First-principles data

At the PBE+U level, ZnSiN2 (space group P21/c) shows an electron effective mass m* of 0.32 m_0. At the PBE+D3 level, Li3AgCl3Br (space group I4mm) (-1% uniaxial strain along [110]) shows a computed electronic band gap of 2.15 eV. According to DFT-r2SCAN, Ca3In (space group Fm-3m) ((001) biaxial strain, ε = +2%) has a ρ_calc of 2.943 g/cm³, a ⟨d_NN⟩ of 3.507 Å, a smallest first-neighbour distance of calcium of 3.507 Å, a longest Ca bond length in the first coordination shell of 3.507 Å and an out-of-plane strain normal to (001) of -2.245 %. At the DFT-r2SCAN level, CsNiSnF7 (space group Cmcm) shows a largest atomic spin magnetic moment of 1.790 Bohr magnetons. At the DFT-PBE level, Pb2BiTaO6 (space group P4/mmm) shows a lattice parameter a of 4.274 Å, a c lattice constant of 8.579 Å, a ρ_calc of 9.540 g/cm³ and a ⟨d_NN⟩ of 2.246 Å. According to DFT-PBE, Co5Pd3Si2Ge2 (space group Pmm2) (at 1.5 GPa) has a DOS within ~0.4 eV of E_F of 0.783 states/eV per atom, a spin polarization around the Fermi energy of -18.11 % and a largest atomic spin magnetic moment of 0.644 Bohr magnetons. According to DFT (LDA), ordered InP0.5Sb0.5 (space group R-3m) has a cell volume per atom of 23.4 A^3/atom. At the DFT-PBEsol level, ordered Ba0.5Sr0.5HfO3 (space group P4/mmm) shows a computed minimum direct energy gap of 3.942 eV.